Calculated properties

Compound; Symmetry; Functional; Result
Sr2Zn3O5; Immm; PET-OMat-S (machine-learned potential); "shear modulus (Hill average) 51.54 GPa; Young's modulus (Hill average) 132.8 GPa; Poisson's ratio (Hill average) 0.289; longitudinal speed of sound in a polycrystal 5.578 km/s; transverse speed of sound in a polycrystal 3.039 km/s; elastic Debye temperature 424.6 K"
tetragonal intermetallic BaAgGa3; I4mm; OFR2; formation energy -0.4 eV per atom